{"formula": "Sr₃CoNbN₄", "sg": "P2₁/c, monoclinic", "xc": "r²SCAN", "density [g/cm³]": 4.92, "energy above competing phases [meV/atom]": 26, "cohesive energy [eV/atom]": 5.00}
{"formula": "CaYPt₂", "sg": "Cmcm, orthorhombic", "xc": "r²SCAN", "bulk modulus [GPa]": 81}
{"formula": "NiFeO₂(OH)₂", "sg": "Cc, monoclinic", "xc": "r2SCAN+U", "largest atomic moment [μB]": 3.92, "magnetisation [T]": 0.18, "lead of parallel spins over the best other order [meV per magnetic atom]": -60}
{"formula": "half-Heusler LiMgSb", "xc": "G0W0@r2SCAN (with r2SCAN's spin-orbit coupling added)", "calculated least direct gap by G0W0 with spin-orbit coupling [eV]": 2.75, "calculated excess of the least direct gap over the band gap by G0W0 with spin-orbit coupling [eV]": 0.84}
{"formula": "MnVBO₄", "sg": "Pnma, orthorhombic", "xc": "r2SCAN+U", "volume [Å³ per atom]": 9.9}
{"formula": "Ni₂Ga₂O₅", "sg": "C2/m, monoclinic", "xc": "r2SCAN+U", "remark": "the magnetic order is undecided", "largest atomic moment [μB]": 1.70, "magnetisation [T]": 0.00, "lead of parallel spins over the best other order [meV per magnetic atom]": -43}
{"formula": "MnCoGa₂", "sg": "P4/mmm, tetragonal", "case": "(101) facet", "xc": "r²SCAN", "surface energy [J/m²]": 1.61}
{"formula": "NiIrCl₅", "sg": "Fddd, orthorhombic", "xc": "r2SCAN+U+rVV10", "volume [Å³ per atom]": 21.4}